Simulation summary

DFT (PBEsol) gives NaBiHf2O6 (space group Imm2) (uniaxial strain ∥ [001]: +2%, transverse dimensions constant) an energy relative to the unstrained cell of 3.690 meV/atom and a uniaxial stress, positive in tension of 4.332 GPa.
DFT-LDA predicts that Ag2ZnSiSSe3 (space group Cm) (under biaxial strain of -2.4% in the (100) plane, other dimensions fixed) has an energy relative to the unstrained cell of 13.23 meV/atom and a mean in-plane stress, positive in tension of -4.080 GPa.
HSE06 hybrid DFT predicts that GeSi5C2 (space group Pmm2) (remark: without LO-TO splitting) has a highest zone-center phonon of 697 cm-1.
DFT (PBEsol) gives Y2Pt3PdZn2 (space group P3m1) a density of states within about 0.2 eV of the Fermi level of 0.393 states/eV per atom, a shear modulus (Hill average) of 47.24 GPa, a Young's modulus (Hill average) of 126.8 GPa, an elastic constant C11 of 204.9 GPa, an elastic constant C12 of 117.9 GPa and an elastic constant C13 of 91.90 GPa.
DFT (PBEsol) gives CaScTaCu2 (space group I-4m2) (remark: doubtful: two programs disagree under PBEsol) a density of states within about 0.2 eV of the Fermi level of 1.298 states/eV per atom, a Drude plasma energy (mean over directions) of 2.215 eV, a Drude plasma energy (in the basal plane) of 2.333 eV, a Drude plasma energy (along c) of 1.958 eV, a resistivity times mean free path, ρλ (mean over directions) of 19.59 10⁻¹⁶ Ω m² and a resistivity times mean free path, ρλ (in the basal plane) of 18.96 10⁻¹⁶ Ω m².
MACE-MPA-0 (machine-learned potential) gives Ta2Se3 (space group P2_1/m) (-1.2% isotropic strain within the (100) plane) a lowest optical phonon at the zone centre (negative if imaginary) of 66.07 cm⁻¹.
BLYP predicts that K5AuO2Te (space group P4/mmm) (remark: without LO-TO splitting) has a highest zone-center phonon of 532 cm-1.
BEEF-vdW gives Y2HfAs3 (space group P-3m1) a calculated band gap of 0.00 eV.
r2SCAN meta-GGA predicts that RbPS2 (space group Cc) has a formation energy of -0.79 eV/atom.
HISS gives LaNi3Cu2 (space group P6/mmm) a volume of 14.6 Å³/atom.
DFT (PBEsol) predicts that Zr3PdPt2Zn3In3 (space group Imm2) has a volume of 17.5 Å³/atom.
MACE-MPA-0 (machine-learned potential) predicts that delafossite PdCoO2 (space group R-3m) has a volume of 11.0 Å³/atom.